r²SCAN predicts that MoSi (P213) has a spread of the superconducting gap over the Fermi surface in r2SCAN, with any correction for spin-orbit coupling of 14 %, a London penetration depth without defects in r2SCAN, with any correction for spin-orbit coupling of 73 nm, a coherence length without defects in r2SCAN, with any correction for spin-orbit coupling of 19 nm, a product of λ and the phonons' mean square energy in r2SCAN, with any correction for spin-orbit coupling of 418 meV² and a logarithmic mean energy of the phonons that couple in r2SCAN, with any correction for spin-orbit coupling of 15.6 meV.

r²SCAN gives FeNiAs (Pm) a density of 8.17 g/cm³, an energy above competing phases of 73 meV/atom, a cohesive energy of 4.18 eV/atom and a states at Fermi level of 0.28 per eV per atom.

r2SCAN+U with the gap of HSE06, with independent particles gives Mn2V3O8 (P31c) a film's extinction coefficient k at 193 nm of 0.81 and a film's refractive index n at 193 nm of 2.00.

r²SCAN predicts that Cs2HfO12Te3 (R-3m, No. 166) has a lattice thermal conductivity along a at 300 K by the Boltzmann equation in r2SCAN of 5.08 W/(m K), a lattice thermal conductivity along b at 300 K by the Boltzmann equation in r2SCAN of 5.08 W/(m K), a lattice thermal conductivity along c at 300 K by the Boltzmann equation in r2SCAN of 4.89 W/(m K), a free path beyond which half of the heat is carried at 300 K by the Boltzmann equation in r2SCAN of 23.6 nm, a mean lattice thermal conductivity with one isotope of each element at 300 K by the Boltzmann equation in r2SCAN of 5.05 W/(m K) and a share of the heat-carrying phonons' scattering that is by four-phonon collisions at 300 K by the Boltzmann equation in r2SCAN of 15.3 %.

r²SCAN gives Ge3PrV (P6_3/mmc, No. 194) an energy of formation of -0.59 eV/atom.

r²SCAN gives 2H-silicon carbide a theoretical band gap of 2.65 eV. When it is measured, the band gap is 3.3 eV (2H, indirect).

r2SCAN+U predicts that LiNiO4Sn (Imma, No. 74) (temperature: 300) (remark: without scattering by spins) has a lattice thermal conductivity in its best direction at 300 K by the Boltzmann equation in r2SCAN+U of 12.57 W/(m K), a mean lattice thermal conductivity with one isotope of each element at 300 K by the Boltzmann equation in r2SCAN+U of 10.90 W/(m K), a lattice thermal conductivity along a at 300 K by the Boltzmann equation in r2SCAN+U of 12.57 W/(m K), a lattice thermal conductivity along b at 300 K by the Boltzmann equation in r2SCAN+U of 10.40 W/(m K) and a lattice thermal conductivity along c at 300 K by the Boltzmann equation in r2SCAN+U of 9.02 W/(m K).

r2SCANh predicts that CuErO2 (R-3m, No. 166) has a volume of 14.8 Å³/atom.